Computed values

| compound | symmetry | case | method | cell volume per atom [Å³ per atom] |
|---|---|---|---|---|
| tetragonal AgCa2Sr | P4mm, tetragonal | - | GGA-PBEsol | 34.5 |
| orthorhombic AgInSr | Imm2, orthorhombic | -0.75% (001) biaxial strain | r²SCAN | 27.3 |